Calculated properties

At the LDA level, VPtSi in Pnma, No. 62 (remark: not the ground state) shows a net moment of 0.11 μB/atom.

According to DD-r2SCANH, silver chromite in Cmcm, No. 63 has a net moment of 0.00 μB/atom.